HSE06 gives an N dangling bond (backed by two Si) with added F near the interface of Si4O5N2 on Si(001) (3.7 Å into the amorphous Si4O5N2 from interface 2) (remark: one site in one model) a net spin moment (charge state 0) of 0.00 μB, a length of the F atom's shortest bond, to N (charge state 0) of 1.43 Å and an intrinsic atomic orbital (IAO) charge of the F atom (charge state 0) of -0.24 e.
HSE06 predicts that C interstitial near SiO2 on polar-face 4H-SiC (0.9 Å into the amorphous SiO2 from interface 1, the Si face, (0001), of 4H-SiC against SiO2, bonded to 1 C + 1 O + 1 Si at charge +2, bonded to 1 C + 2 Si at charge -2) (remark: one site in one model; the defect moves or rebonds away from this site) has a net spin moment (charge state 0) of 0.00 μB, a length of the C atom's shortest bond, to C (charge state 0) of 1.231 Å and an intrinsic atomic orbital (IAO) charge of the C atom (charge state 0) of -0.35 e.
HSE06 gives a Si vacancy near the interface of SiO2 on Si(001) under 1.5% biaxial compression (2.1 Å into the Si from interface 1, at a site bonded to 4 Si) (remark: one site in one model) a net spin moment (charge state +1) of 1 μB, a shortest distance across the vacancy, Si-Si (charge state +1) of 2.43 Å and a largest Hirshfeld spin of one atom, on Si (charge state +1) of 0.47 μB.
HSE06 gives a-HfO2/a-InGaZnO4 interface with a nearby oxygen vacancy (4.1 Å from interface 2 in a-InGaZnO4, coordinated by 1 Ga and 3 In) (remark: one site in one model) a net spin moment (charge state 0) of 0.00 μB and a shortest distance across the vacancy, In-In (charge state 0) of 2.93 Å.